Computed values

Crystal & Symmetry & System & Functional & Remark & Result \\
\hline
the reaction CH3I* → CH3* + I* on Si-terminated IrSi(011) (axes b < a < c) & - & - & harmonic transition-state theory on RPBE//rev-vdW-DF2 & - & 200 °C forward rate constant, log10(k/s⁻¹) 5.4; 300 °C forward rate constant, log10(k/s⁻¹) 6.6; 400 °C forward rate constant, log10(k/s⁻¹) 7.5; log10 k_b (s⁻¹ per site, unit coverages) at 300 °C -8.7; base-10 logarithm of the reactive sticking coefficient at 300 °C -9.1 \\
reaction Al(CH3CH(CH2)CH3)2I* → Al(CH3CH(CH2)CH3)I* + CH3CH(CH2)CH3* on Al-terminated θ-CuAl2(001) & - & - & optB88-vdW//rev-vdW-DF2 & this method puts whole depositions too far uphill & reaction energy for separately adsorbed reactants and products -0.18 eV \\
NEt3 adsorbed on amorphous SiO2 with 4.1 F per nm² & - & associative (non-dissociative) adsorption at 0.69 nm⁻² & ωB97M-V//r2SCAN+rVV10 & not checked against measurements; one small patch, and a learned potential made the glass; the surface is metastable, as it has a lower form & binding energy to the surface (negative if bound) -0.69 eV \\
monoclinic HfO2 & P2_1/c, monoclinic & point defect B_{i}, total magnetization (μB): 0 for q = +3, 1 for q = +2, metastable minimum for q = +3 & DD-r2SCAN & one charge is never the lowest (negative U); such values missed their lab check & E_rel (q = +3, from the q = +2 geometry) 2.19 eV; HR factor, q = +3, starting at the q = +2 geometry 55; effective phonon frequency ħΩ for charge state +3 in the +3/+2 configuration coordinate diagram 37 meV; effective phonon frequency ħΩ for charge state +2 in the +3/+2 configuration coordinate diagram 45 meV \\
low-density a-InGaZnO4 (ρ = 5.53 g/cm³) & - & Ga atom (bonded to 4 O; 3.88 Å from the defect) at an O vacancy (charge +2; the missing O was bonded to 1 In and 2 Ga; nearest metals In at 2.1 Å, Ga at 2.6 Å, Ga at 2.6 Å, In at 3.3 Å and Zn at 3.4 Å) & HSE06 on r2SCAN geometries & such values missed their lab check; a learned potential made the glass & NQCC C_Q for Ga-71 15.2 MHz \\
SiH4 adsorbed on Si(111), with one OH on each top Si atom & - & coverage 0.87 per nm², intact & r2SCAN+rVV10 & not checked against measurements; an idealized termination & binding energy to the surface (negative if bound) -0.20 eV \\
gas-phase reaction AsH3 + HF → AsH2F + H2 & - & - & CCSD(T)//PBE0-D3(BJ) & - & ΔrH(298 K) 32.2 kJ mol⁻¹ \\
O-site N in amorphous In-Zn mixed oxide ([In]:[Zn] = 1:2) & - & oxygen position formerly bound to one zinc (1.88 Å) and two indium atoms (2.03, 2.05 Å) & HSE06 & a learned potential made the glass; not checked against measurements, and a related check on crystals missed; a single hole may be bound too weakly; one site in one model & charge-state transition level (0/+1) under the CBM 0.76 eV; charge-state transition level (−1/0) under the CBM 0.71 eV; charge-state transition level (0/+1) referenced to the VBM 1.26 eV; charge-state transition level (−1/0) referenced to the VBM 1.30 eV \\
formation of B(NH2)3 and B(OH)2(NH2) from B(NH2)2(NHB(OH)(NH2)) and H2O in aqueous solution & - & un-ionized molecules at 1 M in pure water, without explicit solvation & DLPNO-CCSD(T)/CBS//B3LYP-D4 plus ωB97M-V/SMD solvation & checked against only a few measurements & reaction free energy at 25 °C -36.8 kJ mol⁻¹ \\
Ru(0001), with a quarter layer of O in hcp hollows (2×2) & - & C atom (in CO; bonded to O, and to Ru of the surface) of reacted COS (split into CO (on Ru) and S (on Ru)), coverage 0.99 per nm² & PBEsol ΔSCF on r2SCAN+rVV10 geometries & its lab check passed, but had no case like this; other products may be lower & C 1s core-level binding energy (CLBE, Fermi-level reference, aligned to one measured peak) 285.65 eV \\
ZrO2 & Pca2_1, orthorhombic & point defect F_{O}, Wyckoff 4a site, coordinated by 3 Zr and 1 O, mean neighbour distance 2.23 Å & r2SCAN with HSE06 band edges & a further charge may be stable; this method missed its lab check & upper limit of the stable charge-state range 1 e; lowest charge state that is stable 0.00 e \\
Σ17(223)[1-10] symmetric tilt grain boundary of fcc silver & - & - & r²SCAN & not checked against measurements; a lower structure may exist & separation work 1.60 J m⁻² \\
MoP & P-6m2 & free-standing 1.12 nm thick (10-10) film, 8 atomic layers, unlike faces with the top one P-terminated & RPBE on rescaled r2SCAN geometries & not checked against measurements & excess energy with respect to bulk at 0 K 0.314 eV/atom; excess energy normalized by the nominal surface area at 0 K 1.93 J m⁻² \\
NbAu2 & P6/mmm, hexagonal & monocrystalline with (0001) top facet, current flow in the plane of that facet and normal to [11-20], zero surface specularity & PBEsol + a Boltzmann size-effect model & not checked against measurements; its bulk resistivity comes from a calculation that missed its lab check; the phonons aren't converged; the lattice has imaginary phonons at 295 K in one or more functionals & square-wire resistivity at 295 K and 5 nm linewidth 79.3 μΩ-cm; square-wire resistivity at 295 K and 10 nm linewidth 51.7 μΩ-cm; square-wire resistivity at 295 K and 20 nm linewidth 37.5 μΩ-cm \\
substitutional Br at a lattice site 2.2 Å below the stepped Ir(211) surface & - & - & BEEF-vdW on rescaled rev-vdW-DF2 geometries & the same calculation in rev-vdW-DF2 missed its lab check on pure metals & energy to replace one iridium atom with bromine, referred to gaseous HBr less half a molecule of H2 and to solid iridium 4.42 eV; E_seg (vs. equivalent site 4.6 Å deep, negative when this site is preferred) -0.56 eV \\
gas-phase dissociative electron attachment e⁻ + Ta(OMe) → Ta⁻ + OCH3 & - & - & ωB97M-V//ωB97X-D3(BJ) & not checked against measurements; an atom's spin-orbit lowering may be too small & thermochemical onset at 0 K 4.44 eV \\
HfZrO4 & Pc, monoclinic & point defect Cu_{Hf}, polar orthorhombic phase, Hf and Zr in alternate (001) planes, charge -2, spin 1/2, about C1 symmetry, nucleus: Zr with 7 O at 2.02 to 2.37 Å, 3.62 Å from the atom with the most spin & r2SCAN on HSE06 geometries & hardly checked against measurements for such a metal; the isotropic part lacks core polarization; in a test radical the isotropic part was over 25% off the all-electron value & ⁹¹Zr anisotropic hyperfine coupling constant b (A∥ = a + 2b) -0.39 MHz \\
abstraction reaction AlH(CH3)2 + CH3 → AlH(CH2)(CH3) + CH4 in the gas phase & - & - & transition-state theory with Eckart tunneling on CCSD(T)//ωB97X-D3(BJ) & this method's rates of abstraction were about tenfold off measurements & log10 k at 100 °C (high-pressure limit, k in cm³ molecule⁻¹ s⁻¹) -18.9; log10 k at 200 °C (high-pressure limit, k in cm³ molecule⁻¹ s⁻¹) -17.8; log10 k at 300 °C (high-pressure limit, k in cm³ molecule⁻¹ s⁻¹) -16.9; log10 k at 400 °C (high-pressure limit, k in cm³ molecule⁻¹ s⁻¹) -16.3 \\
single Mo adatom at a close-packed step on Mo(110) with Si in every other edge site & - & - & r2SCAN+rVV10 & the adatom is metastable, as it's lower once it enters or rearranges the surface; the slab's magnetism may be an artefact; the added element's arrangement is assumed & minimum Mo distance at the step's foot 2.33 Å; net Bader charge at the bottom of the step -0.04 e; magnitude of the Hirshfeld spin moment at the step's foot 0.01 Bohr magnetons \\
the reaction CH2N* → CH2* + N* on N/Ti-terminated TiN(100) & - & - & harmonic transition-state theory on optB88-vdW//rev-vdW-DF2 & the same calculation in rev-vdW-DF2 missed its lab check on barriers; a much lower path may exist & 200 °C forward rate constant, log10(k/s⁻¹) -16.6; 300 °C forward rate constant, log10(k/s⁻¹) -11.6; 400 °C forward rate constant, log10(k/s⁻¹) -8.1; log10 k_b (s⁻¹ per site, unit coverages) at 300 °C 7.6 \\
clean silicon(001)-2×1 with its top two layers of germanium & - & reaction SiH2Cl2(g) → SiH2Cl* + Cl* (dissociative adsorption; the two halves go to facing atoms of two dimer rows) at whichever two nearby dimer atoms give the lowest path (bare Ge and bare Ge), 2.36 nm² surface cell & r2SCAN+rVV10 & - & ΔZPE_ads before reaction 0.01 eV; zero-point vibrational energy (ZPVE) correction to the reaction energy of the product relative to the separated reactants 0.01 eV \\
Ba2ZrO4 member of the Ruddlesden-Popper homologous series & - & stress-free, space group P42/ncm, the ideal Ruddlesden-Popper cell's axes a ≤ b, single domain at 0 K and fixed strain & LDA & functionals give different space groups & isotropic average of the static dielectric tensor 38.5; static dielectric constant along a 47.8; static dielectric constant along b 47.8; static permittivity ε_c 19.7 \\
La occupying one Zr lattice site in an orthorhombic-phase Hf0.5Zr0.5O2 stack with TiN(111) top and bottom electrodes and excess O at an areal density of 5.6 nm⁻² & - & 2.9 Å from the electrode's outer plane at interface 2, at a site bonded to 6 O, 6.3×10¹³ per cm² & HSE06 & one site in one model; run without spin & change in the electrode's Bader electron count caused by the defect -0.41; Bader charge on La 2.17 e \\
4H-SiC & P6_3mc, hexagonal & point defect Se_{C}, C_h site, net magnetic moment 0 μB when the charge is +2 and 1 μB when it is +1 & DD-r2SCAN & such barriers missed their lab check, and real ones can be far lower & classical hole capture barrier at charge +1 from the configuration coordinate diagram 1.50 eV \\